MgV2O5 (space group Cmcm)
functional: HSE06
theoretical E_g^dir: 3.86 eV

orthorhombic Mg₂GaSbN₄ (space group Pmn2₁)
functional: at 0 K, r2SCAN+rVV10
maximum clamped Pockels coefficient r^S: 1.57 pm/V
highest clamped EO figure of merit n³r: 18.9 pm/V
maximum clamped electro-optic figure of merit n³r/ε (ε along the field): 1.93 pm/V

monoclinic Ge₂SiSb₃ (space group C2/m)
functional: r2SCAN+D4
heat of formation: 0.07 eV atom⁻¹

hexagonal Sc₂Ni₃Be(101̄1) (space group P6₃/mmc), spin-restricted
functional: r2SCAN
surface energy per unit area: 1.94 J m-2

rhombohedral HfBr₂ (space group R3m)
functional: HSE06+D3
net magnetic moment μ: 0.00 μB/atom

orthorhombic GdCu₄Ga (space group Cmmm)
functional: r2SCAN
incompressibility: 118 GPa

hexagonal Hf₂Te (space group P6₃/mmc)
functional: r2SCAN
incompressibility: 106 GPa

rhombohedral PbBi₂Se₄ (space group R3̄m)
functional: r2SCAN with the gap of HSE06, with independent particles
extinction coefficient k of the film at 193 nm: 1.56
Re(ñ) of the film at 193 nm: 0.86

monoclinic Sr₂CoWO₆ (space group C2/m)
functional: r2SCAN+U
theoretical band gap: 2.50 eV

tetragonal Ga₄GeSb₂Se(100) (space group I4̄)
functional: r2SCAN
surface energy per unit area: 0.66 J m-2

CaZr(AsO4)2 (space group I-4m2)
functional: HSE06
theoretical E_g^dir: 5.83 eV
theoretical density: 4.58 g/cm^3
decomposition energy (negative if stable): 23 meV per atom

orthorhombic YMgO (space group Cmce)
functional: r2SCAN
difference in %R between polarizations (λ = 633 nm): 48 points
mean interband contribution to Im ε between 800 and 2500 nm: 43.2
average C_abs/V of a small sphere in water (λ = 700–1350 nm): 2.0 μm² per μm³
average C_abs/V of a small sphere in water (λ = 400–700 nm): 50.1 μm² per μm³